Calculated properties

RPBE run on Ti at the Σ3(112)[1-10] symmetric tilt GB in fcc Ir, 1.38 solute atoms per nm² (remark: the same calculation in r2SCAN missed its lab check; the solute's site lies off the boundary plane) finished: solute segregation energy from its most stable site in bulk Ir to the most favourable segregation site (negative for exothermic segregation) = 0.08 eV